Computed values

Calculations on the reaction Ta(NtBu)(NMe2)3 → Ta(NMe2)3* + NtBu* (Ta(NtBu)(NMe2)3 = (tert-butylimido)tris(dimethylamido)tantalum) on bare (110) face of molybdenum (1.12 nm² periodic slab, gas held at 10 Pa) with transition-state theory on optB88-vdW//r²SCAN+rVV10 (remark: r2SCAN+rVV10 missed its lab check on sticking probabilities; crowded by its periodic images; with estimated vibrations) yield a log10(r_net / s⁻¹) per site at 150 °C, competing reactions neglected of 3.8, a log10(r_net / s⁻¹) per site at 250 °C, competing reactions neglected of 4.1, a log10(r_net / s⁻¹) per site at 350 °C, competing reactions neglected of 4.0 and a log10(r_net / s⁻¹) per site at 450 °C, competing reactions neglected of 4.0.
Calculations on a shorted BaTiO₃ FeCAP (P4mm phase, (001) orientation) with SrO-terminated SrRuO₃(001) on both sides (ferroelectric thickness 13 cation layers, TiO₂ terminal planes, cubic perovskite SrRuO₃ contacts strained to match the film, ideally abrupt interfaces, one domain) with LDA on r²SCAN+rVV10 geometries (remark: the same calculation in r2SCAN+rVV10 missed its lab check; a band edge may be pinned at the Fermi level; includes any change in the interface's bonding) yield a change in electron barrier height on polarisation reversal (pointing away from the electrode minus towards it) of 0.49 eV.
With r²SCAN-D4//PBE0-D3(BJ), we obtain for the gas-phase reaction GeMe2F2 → GeMeF2 + Me an enthalpy of bond dissociation at 298 K of 317.1 kJ/mol.
With HSE06-D3(BJ)//r²SCAN+rVV10, we obtain for methoxo(methyl)bis(methylcyclopentadienyl)hafnium adsorbed on a full inhibitor layer of (dimethylamino)trimethylsilane (bound by SiMe3(NMe2) + H* → SiC3H9* + C2H7N; 2.5 per nm²) on non-crystalline HfO₂ with 6.7 surface OH groups per square nanometer (1.19 nm² surface unit cell) (remark: not checked against measurements; includes a rearrangement of the surface; one patch of a glass that a learned potential made) an adsorption energy for molecular (undissociated) adsorption, negative if favourable of -0.93 eV.